First-principles data

According to r2SCAN+rVV10, InGeTe3 (P-31m, No. 162) has a percent change of axes for 1 percent of volume (a) of 0.15 and a percent change of axes for 1 percent of volume (c) of 0.71.
According to r2SCAN+rVV10, platinum telluride (PtTe) (R-3m, No. 166) has a percent change of axes for 1 percent of volume (a) of 0.13 and a percent change of axes for 1 percent of volume (c) of 0.74.
At the r2SCAN+rVV10 level, SO3 (P21/c, No. 14) shows a percent change of axes for 1 percent of volume (a) of 0.36, a percent change of axes for 1 percent of volume (b) of 0.15 and a percent change of axes for 1 percent of volume (c) of 0.49.
At the r2SCAN+rVV10 level, AlAgSiTe4 (I-4, No. 82) shows a percent change of axes for 1 percent of volume (a) of 0.38 and a percent change of axes for 1 percent of volume (c) of 0.24.
At the r2SCAN level, Mn2SiSe4 (Pnma, No. 62) shows a percent change of axes for 1 percent of volume (a) of 0.38, a percent change of axes for 1 percent of volume (b) of 0.40 and a percent change of axes for 1 percent of volume (c) of 0.22.
At the r2SCAN level, alpha-Zr shows a percent change of axes for 1 percent of volume (a) of 0.35 and a percent change of axes for 1 percent of volume (c) of 0.30.
At the r2SCAN+rVV10 level, ZnIn2SnAs4 (I-42m) shows a percent change of axes for 1 percent of volume (a) of 0.34 and a percent change of axes for 1 percent of volume (c) of 0.31.
According to r2SCAN, BiSc6O12 (R-3) has a percent change of axes for 1 percent of volume (a) of 0.33 and a percent change of axes for 1 percent of volume (c) of 0.34.